r2SCAN with HSE06 band edges run on α-Si3N4, Sb_Si, Wyckoff position 6c, coordinated by 4 N at an average distance of 1.74 Å (remark: a charge may not be stable; the host's gap may be too narrow; this method missed its lab check) finished: (-1/-2) double acceptor level above the valence band = 5.47 eV, (-1/-2) double acceptor level below the conduction band = 0.66 eV
HSE06 run on monoclinic HfO2 (P21/c), Ru on Hf's site, net spin 1 μB at charge -1 and 0 μB at charge -2 finished: (-1/-2) double acceptor level above the valence band = 4.13 eV, (-1/-2) double acceptor level below the conduction band = 1.59 eV
HSE06 run on O interstitial in amorphous InGaZnO4, site forming a peroxide in charge state 0, one O bonded to Ga (1.91 Å) and In (2.63 Å), the other to two In (2.17 and 2.24 Å) (remark: a learned potential made the glass; not checked against measurements, and a related check on crystals missed; one site in one model; includes a lasting rearrangement of the glass) finished: (0/-2) transition level above the valence band = 1.36 eV
HSE06 run on 4H-SiC (P63mc), Co on C's site, on the 2a site with 4 Si neighbours at a mean 1.89 Å (remark: less sure for a partly filled d or f shell; a charge may not be stable; the host's gap may be too narrow; this method missed its lab check) finished: (+1/0) donor level above the valence band = 2.28 eV, (+1/0) donor level below the conduction band = 0.85 eV, (0/-1) acceptor level above the valence band = 2.49 eV, (0/-1) acceptor level below the conduction band = 0.65 eV
G0W0 from r2SCAN + r2SCAN relaxation energies run on ordered Hf0.5Zr0.5O2 (Cmmm), W_Zr (remark: spin-orbit coupling matters here, and is left out; less sure for a partly filled d or f shell; the host's gap may be too narrow; not converged with the cell's size; not checked against measurements) finished: (+2/+1) double donor level above the valence band = 3.13 eV
G0W0 from r2SCAN + r2SCAN relaxation energies run on ZnSe, Si_Se (remark: may be too deep; a charge may not be stable; the host's gap may be too narrow; not converged with the cell's size; not checked against measurements) finished: (+2/+1) double donor level above the valence band = 0.64 eV
HSE06 run on single N-for-Se substitution in a freestanding 2H-WSe2 monolayer strained in plane to εxx = εyy = +4% (remark: such values missed their lab check) finished: (0/-1) acceptor level above the valence band = 0.91 eV, (0/-1) acceptor level below the conduction band = 0.57 eV, vacuum-aligned ε(0/-1) = -4.68 eV
DD-RSH-CAM run on zincblende Ge0.5Si0.5, Ni_Si (remark: less sure for a partly filled d or f shell; this method missed its lab check) finished: (0/-1) acceptor level above the valence band = 0.38 eV, (0/-1) acceptor level below the conduction band = 0.62 eV
r2SCAN+rVV10 with spin–orbit coupling run on single S interstitial in the interior of a freestanding, 2% biaxially tensile-strained 2H-WS2 monolayer (remark: the same atoms are lower as another defect; such values missed their lab check) finished: (+1/0) donor level above the valence band = 0.07 eV, (+1/0) donor level below the conduction band = 1.36 eV, vacuum-aligned ε(+1/0) = -5.72 eV
DD-RSH-CAM run on Si, H_Si (remark: this method missed its lab check) finished: (0/-1) acceptor level above the valence band = 0.76 eV, (0/-1) acceptor level below the conduction band = 0.33 eV; vs experimental value: Si (Fd-3m): defect level below the conduction band = 0.6 eV (for H, acceptor (0/-), isolated atomic hydrogen), defect level below the conduction band = 0.6 eV (for H, acceptor, H0/H- transition, isolated monatomic hydrogen, approximate, capacitance transient)
DD-RSH-CAM run on 2H-MoSe2 (P63/mmc), Zr_Mo (remark: less sure for a partly filled d or f shell; a lower state may be missing) finished: (0/-1) acceptor level above the valence band = 0.28 eV, (0/-1) acceptor level below the conduction band = 1.10 eV
HSE06 run on HfSiO4 (I41/amd), interstitial P (remark: a lower state may be missing; a charge may not be stable; the carriers may be the host's own; the host's gap may be too narrow; this method missed its lab check) finished: (-3/-5) transition level above the valence band = 7.10 eV, (-3/-5) transition level below the conduction band = 0.11 eV